First-principles data

[rev-vdW-DF2] WSi2 (1 0 0) surface in #139, axes: 3.2 × 3.2 × 7.9 Å (remark: not checked against measurements): WF = 5.14 eV [measured: WSi2 (I4/mmm): work function = 4.7 eV (approximate mid-value of reported values)]
[optB88-vdW//rev-vdW-DF2] HCOOH* → CHOH* + O* on Ru(0001) precovered with 5.9 CO/nm², lateral cell area: 1.02 nm² (remark: not checked against measurements; an adsorbed state may be short-lived): reaction energy at infinite separation of the adsorbed species = -0.44 eV
[ωB97M-V//ωB97X-D3(BJ)] gaseous AcOEt, name: ethyl acetate: cation relaxation energy (E_relaxed − E_neutral geometry) = -0.35 eV
[r2SCAN+rVV10] amorphous SiO2 with 4.1 OH per nm², reaction [CHO2]* + HfCl4 → Cl* + [CHO2]HfCl3 at a full inhibitor layer of HCOOH (bound by HCOOH + OH* → CHO2* + H2O; 4.1 per nm²), 1.45 nm² cell (remark: not checked against measurements; from a constrained structure, not a true saddle; one patch of a glass that a learned potential made; the slab has a lower form): transition-state energy relative to the separated reactants = 0.01 eV, energy barrier with respect to the adsorbed state = 1.31 eV
[PBE0-D3(BJ)/SMD//B3LYP-D4 with no outer waters and a literature proton hydration energy] acid dissociation [Sn(H2O)5]²⁺ ⇌ [Sn(OH)(H2O)3]⁺ + H2O + H⁺ in water (remark: the same calculation in ωB97M-V/SMD missed its lab check; the method's mean absolute error on like measurements is 4.1 log units): pK_a at 25 °C = -0.1
[rev-vdW-DF2] Al_Si defect 2.8 Å beneath the Si/Ti-terminated (131) surface of C54 TiSi2, crystal axes a, b, c in order of increasing length (remark: this method missed its lab check on pure metals): E_f(Al_Si) with respect to solid Al and Si = 0.41 eV, segregation energy relative to the equivalent site 4.6 Å below the surface (negative if this site is favored) = 0.00 eV
[HSE06] Si2CN4 in #41, F incorporated on the N sublattice, 8b site, CN = 1 (C), d_avg = 1.21 Å: nearest-neighbour distance d_NN of F (neighbour: Si), charge 0 = 1.57 angstrom, off-center displacement of F (charge state 0) = 0.34 angstrom
[PBEsol] B2 PdIn: cell parameter a = 3.247 angstrom [measured: a = 3.249 Å (B2)]
[rev-vdW-DF2 on r2SCAN+rVV10 geometries] one He atom on free-standing monolayer 1H-MoS2 with two S vacancies, one in each face and as close as they can be (remark: r2SCAN+rVV10 missed its lab check on the few such cases measured): physisorption energy (negative if bound) = -0.025 eV
[r2SCAN] amorphous InGaZnO4, O atom (bonded to 3 In and 1 Zn; 2.73 Å from the defect) at an O vacancy holding one H (charge +1; as H on metal; the missing O was bonded to 3 In; nearest metals In at 2.0 Å, In at 2.1 Å, In at 2.3 Å, Zn at 3.1 Å and In at 3.1 Å) (remark: not checked against measurements; a learned potential made the glass; without the cell's charged background, about 0.2 eV higher per unit of positive charge; with the core hole its sign may differ): initial-state O 1s core-level binding energy shift relative to the O average in the defect-free film = 0.16 eV, initial-state O 1s core-level shift (CLS) from the same atom's binding energy in the pristine structure = 0.05 eV
[rev-vdW-DF2] Ir(acac)3* + O* → Ir(CH3C(O)CC(CH3)O)(acac)2* + OH* on Ir(211), acac: acetylacetonate (remark: this method missed its lab check): ΔE‡ from the separately adsorbed reactants = 1.22 eV
[r2SCAN] amorphous mixed oxide of indium, gallium and zinc in the atomic proportions 4:1:1, O atom (bonded to 2 In, 1 Ga and 1 Zn; 3.74 Å from the defect) at interstitial H (charge -1; as H on metal; nearest metals In at 1.8 Å, In at 2.5 Å, In at 2.9 Å, Zn at 3.3 Å and Zn at 3.5 Å) (remark: such values missed their lab check; a learned potential made the glass; usually not the lowest form at this charge; includes a lasting rearrangement of the glass): NQCC C_Q for ¹⁷O = -2.06 MHz, quadrupolar asymmetry parameter η_Q = 0.70
[PBEsol + Boltzmann transport with a constant mean free path] CaCoSi in #129, r2SCAN-optimized geometry (remark: not checked against measurements; without dispersion, so weakly bound layers or chains may lie too far apart): transverse ordinary magnetoresistance Δρ/ρ_0 (three-axis mean, B × mean free path = 100 T·nm) = 0.68 %, transverse ordinary magnetoresistance Δρ/ρ_0 (three-axis mean, B × mean free path = 1000 T·nm) = 20 %, relative resistivity change from orbital motion in a longitudinal magnetic field, averaged over three axes at Bℓ = 100 T nm = 0.17 %, relative resistivity change from orbital motion in a longitudinal magnetic field, averaged over three axes at Bℓ = 1000 T nm = 4.7 %
[rev-vdW-DF2] Ag in place of one W atom 4.4 Å below the W(110) surface (remark: this method missed its lab check on pure metals): E_f(Ag_W) with respect to solid Ag and W = 2.38 eV
[PBE0-D3(BJ)//ωB97X-D3(BJ)] gas-phase dissociative electron attachment e⁻ + PH2Me → PH2 + CH3⁻ (remark: not checked against measurements): 0 K thermochemical limit for the reaction = 3.03 eV
[r2SCAN+rVV10] Ge(100)-(2×1):H with one H per dimer atom, etch step (*Ge)2(*GeH)GeH + NH3(g) → (*Ge)2GeH(NH2) + *GeH2 (NH3 breaking the Ge-Ge dimer bond), 1.28 nm² slab model (remark: its k-points omit Γ, so the gap may be too wide): computed energy gap E_g of the thin slab with its surface states prior to the reaction = 1.38 eV, computed thin-slab energy gap with the products still on the surface, taking surface states into account = 1.49 eV
[PBE0-D3(BJ)] gas-phase reaction GeMe3(StBu) → GeMe3 + StBu: initial-state Ge-S bond length for the ligand that is lost = 2.232 angstrom, cumulative Wiberg-Mayer bond order of the leaving ligand to the remaining fragment = 0.93, relaxed bond force constant k_relaxed for the bond that dissociates = 199 N/m, total Bader charge of the departing ligand in the reactant complex = -0.45 e, non-ZPE-corrected dissociation energy to fragments in their unrelaxed geometries = 335 kJ mol⁻¹
[a collision-limit estimate on CCSD(T)//PBE0-D3(BJ)] gas-phase reaction Al(SH)3 → Al(SH)2 + SH (remark: not checked against measurements): log10 of an upper bound on the high-pressure rate constant in s⁻¹ at 200 °C = -24.6, log10 of an upper bound on the high-pressure rate constant in s⁻¹ at 300 °C = -17.2, log10 of an upper bound on the high-pressure rate constant in s⁻¹ at 400 °C = -12.1
[a mean-field microkinetic model on RPBE//rev-vdW-DF2 (worse than guessing on published processes)] thermal ALD of PtSi on Si-terminated PtSi(011) (axes b < a < c) from Pt(CH3)2(cod), then Si2Cl6, then H2, doses: 10 Pa for 2 s then 100 Pa for 10 s then 100 Pa for 10 s, with 5 s purges, cod: 1,5-cyclooctadiene (remark: this model missed its lab check; growth from the precursor alone may be false; the model has no sink for the precursor's carbon, so any that stays limits growth; some by-products' volatility is assumed; no growth of PtSi, with solid C favoured; that may be false, as this functional puts deposition too far uphill): net Pt deposition per ALD cycle at 400 °C = 0.00 atoms/nm², net Si deposition per ALD cycle at 400 °C = 0.00 atoms/nm²
[ωB97M-V/SMD//B3LYP-D4 with no outer waters] the aqueous conversion of [VO2Cl2]⁻ (tetrahedral, singlet) to [VO2Cl2(H2O)2]⁻ (octahedral, singlet), balanced by liquid water (remark: not checked against measurements): Gibbs energy change under standard-state conditions at 25 °C = 33.2 kJ mol⁻¹
[r2SCAN-D4//ωB97X-D3(BJ)] the gas-phase ion-pair formation e⁻ + IrBr(CO)3 → IrBr(CO)2⁻ + CO⁺ + e⁻ (remark: not checked against measurements): 0 K thermochemical limit for the reaction = 13.23 eV
[PBE0-D3(BJ)//ωB97X-D3(BJ)] gaseous Ni(MeCp), name: (methylcyclopentadienyl)nickel (remark: not checked against measurements; a ground state's spin is unsure): EA_ad = 0.75 eV, vertical detachment energy of the anion = 0.89 eV
[HSE06] LuSn2 in Cmcm, r2SCAN structure, axes c < a < b: mean Fermi velocity v_F = 10.0 ×10⁵ m/s
[r2SCAN+rVV10] Er-substituted polar orthorhombic HfO2 with Er on 6.25% of cation sites and 1.56% of the O sites vacant to compensate it, 0 GPa, one Hf30Er2O63 quasirandom supercell, spatially uniform +P to −P switching, cross-plane oxygen motion through Pbcm: mean anion shift relative to the cation sublattice = 0.701 angstrom, path-averaged effective charge of an anion = -2.03 e